Simulation summary

the reaction Ni(EtCp)2* → Ni(EtCp)* + (EtCp)* on Ni(111) by RPBE//rev-vdW-DF2 (remark: only an estimate, as no saddle converged) -> energy of the transition state relative to the gas-phase reactant 1.15 eV